Computed values

When one impact of a neutral 25 eV H atom on adsorbate-free TiN(100) (incident along the normal, on a line that passes 1.08 Å from N at the top and 1.12 Å from Ti 0.2 Å below the top, slab at 0 K, at the moment of the greatest force on the projectile) is calculated with r2SCAN molecular dynamics (remark: the slab is thin for this impact; one trajectory, not a mean; leaves out the loss to the electrons, which may be larger), the depth of the impinging particle referenced to the topmost atom of the host (positive downwards) is 6.43 Å.
When one impact of a neutral 50 eV Ar atom on (2×1)-reconstructed silicon (100) surface with one hydrogen atom bonded to each dimer atom (incident along the normal, on a line that passes 0.35 Å from H 1.4 Å above the top and 0.28 Å from Si at the top, slab at 0 K, depths below the host's highest atom, negative above it) is calculated with r2SCAN molecular dynamics (remark: one trajectory, not a mean), the depth z of the projectile 23.9 fs into the simulation is -1.04 Å, the depth z of the projectile 34.4 fs into the simulation is -0.56 Å, the depth z of the projectile 97.6 fs into the simulation is 0.33 Å, the depth z of the projectile 192.2 fs into the simulation is -0.55 Å, the depth z of the projectile 242.8 fs into the simulation is -1.55 Å and the depth z of the projectile 311 fs into the simulation is -3.16 Å.